First-principles data

| formula | space group | system | theory | remark | surface energy per unit area [J/m^2] |
|---|---|---|---|---|---|
| Au6 Bi1 Sn3 | #36 | (010) surface, 10.8 Å film | DFT (PBEsol) | - | 0.64 |
| Cu1 Ge1 Ti1 | #62 | (010) surface, 5.7 Å film | DFT-LDA | doubtful: it includes the strain energy of another functional's geometry | 2.20 |
| Rh1 Ru5 | #8 | (010) surface, 6.7 Å film | hybrid DFT (HSE06) | doubtful: it includes the strain energy of another functional's geometry | 3.57 |
| HfZrSn2S8 | I-4m2 | (100) surface, 4.2 Å film | DFT (PBEsol) | - | 0.38 |
| As1 Ba1 Pt2 | #122 | (110) surface, 5.5 Å film | MS-B86bl | doubtful: it includes the strain energy of another functional's geometry | 0.85 |
| Ga2 Mg1 Ru1 | #14 | (010) surface, 7.4 Å film | PET-OMat-S (machine-learned potential) | - | 1.38 |
| Ag2 Ca1 Mg4 | #136 | (001) surface, 4.5 Å film | DFT-LDA | doubtful: it includes the strain energy of another functional's geometry | 1.03 |
| Au9 Mg2 | #12 | (001) surface, 12.4 Å film | DFT (PBEsol) | - | 1.29 |